| Formula | Case | Functional | Remark | Out-of-plane polar cation-anion offset in cation plane 1 [Å] | Out-of-plane polar cation-anion offset in cation plane 2 [Å] | Out-of-plane polar cation-anion offset in cation plane 3 [Å] | Out-of-plane polar cation-anion offset in cation plane 4 [Å] | Out-of-plane polar cation-anion offset in cation plane 5 [Å] | Out-of-plane polar cation-anion offset in cation plane 6 [Å] |
|---|---|---|---|---|---|---|---|---|---|
| FE Hf0.5Zr0.5O2(001) (Pca2_1) between Si-terminated CoSi2(001) plates with no voltage across them | 8 cation planes thick, ordered alloy, fluorite-type CoSi2 strained to fit the film, abrupt single-domain model, polarization counted from cubic fluorite, with 1/2 O added for each outermost cation at its top interface, polarized away from the top interface, planes counted from the interface that the polarization points away from | r²SCAN+rVV10 | not checked against measurements; the electrode is strained by up to 5.1% | 0.17 | 0.23 | 0.25 | 0.25 | 0.25 | 0.26 |
| hexagonal wurtzite Al0.67Sc0.33N(0001) slab between the Ta-terminated (111) surfaces of two TaN electrodes shorted together | 8 cation planes thick, ordered alloy with zigzag chains of the rarer cation, rock-salt TaN strained to fit the film, abrupt single-domain model, polarized from bottom to top, with one N vacancy in the outermost layer at the bottom interface, one per 55 Å², neutral cell, planes counted from the interface that the polarization points away from | r²SCAN+rVV10 | not checked against measurements; the electrode is strained by up to 5.4%; an electrode reconstructed | 0.36 | 0.47 | 0.48 | 0.48 | 0.48 | 0.48 |
| hexagonal wurtzite Al0.67Sc0.33N(0001) slab between the Ti-terminated (111) surfaces of two TiN electrodes shorted together | 8 cation planes thick, ordered alloy with zigzag chains of the rarer cation, rock-salt TiN strained to fit the film, abrupt single-domain model, polarized from bottom to top, with one N vacancy in the layer of cation plane 2 from the bottom, one per 55 Å², neutral cell, planes counted from the interface that the polarization points away from | r²SCAN+rVV10 | not checked against measurements; the electrode is strained by up to 5.6% | 0.56 | 0.53 | 0.55 | 0.56 | 0.55 | 0.55 |
| metal–ferroelectric–metal stack (P4mm PbZr0.5Ti0.5O3 (001) film, TiC (001) electrodes, short-circuited) | 17 cation planes thick, ending in PbO, ordered alloy, rock-salt TiC strained to fit the film, abrupt single-domain model, planes counted from the interface that the polarization points away from | r²SCAN+rVV10 | not checked against measurements; the electrode is strained by up to 7.7% | 0.43 | 0.29 | 0.42 | 0.31 | 0.41 | 0.31 |
| hexagonal wurtzite Zn0.67Mg0.33O(0001) slab between the Al-terminated (001) surfaces of two RhAl electrodes shorted together | 8 cation planes thick, ordered alloy with zigzag chains of the rarer cation, CsCl-type RhAl strained to fit the film, single domain, planes counted from the interface that the polarization points away from | r²SCAN+rVV10 | not checked against measurements; the electrode is strained by up to 5.8%; an interface reacted | 0.67 | 0.66 | 0.64 | 0.63 | 0.62 | 0.61 |
| tetragonal P4mm PbZr0.5Ti0.5O3(001) ferroelectric capacitor with Au(001) electrodes under short-circuit boundary conditions | 16 cation planes thick, ending in (Zr,Ti)O2 below and PbO above, ordered alloy, fcc Au strained to fit the film, abrupt single-domain model, polarized away from the top interface, planes counted from the interface that the polarization points away from | r²SCAN+rVV10 | not checked against measurements | 0.40 | 0.26 | 0.38 | 0.29 | 0.38 | 0.29 |
| a shorted capacitor of tetragonal (P4mm) KNbO3 (001) between V(001) electrodes | 16 cation planes thick, ending in NbO2 below and KO above, bcc V strained to fit the film, abrupt single-domain model, polarized away from the top interface, planes counted from the interface that the polarization points away from | r²SCAN+rVV10 | not checked against measurements; the electrode is strained by up to 5.8% | 0.45 | 0.19 | 0.15 | 0.19 | 0.13 | 0.18 |
| metal–ferroelectric–metal stack (P4mm PbZr0.5Ti0.5O3 (001) film, TiN (001) electrodes, short-circuited) | 17 cation planes thick, ending in PbO, ordered alloy, rock-salt TiN strained to fit the film, abrupt single-domain model, planes counted from the interface that the polarization points away from | r²SCAN+rVV10 | not checked against measurements; the electrode is strained by up to 5.5% | 0.58 | 0.39 | 0.51 | 0.38 | 0.51 | 0.38 |
| short-circuited Mo(110)/wurtzite Al0.67Sc0.33N(0001)/Mo(110) capacitor | 8 cation planes thick, ordered alloy with zigzag chains of the rarer cation, bcc Mo strained to fit the film, abrupt single-domain model, with Ta in place of the metal of the electrode's first plane at its top interface, polarized toward the top interface, planes counted from the interface that the polarization points away from | r²SCAN+rVV10 | not checked against measurements | 0.54 | 0.51 | 0.52 | 0.52 | 0.52 | 0.52 |